Simulation summary

formula  case  theory  remark  EB(Zn 2p3/2) (adsorbate-free surface E_vac = 0, calibrated to one experimental line) [eV]
hydroxyl-terminated wurtzite ZnO(0001) with bridging OH at a surface density of 5.6 nm⁻²  surface Zn atom (bonded to 4 O; 1.4 Å below the adsorbate-free surface's top heavy atom) beside intact adsorbed ZnEt2, adsorbate coverage of 0.92 per nm²  PBEsol ΔSCF on r2SCAN+rVV10 geometries  its lab check passed, but had no case like this; the slab has an unscreened polarization field; the slab's own field lowers the top's lines by roughly 0.2 eV against the substrate's; its calibration, in a metal, may not carry over; at best metastable, as a reacted form is lower; a bond of the surface opens  1024.51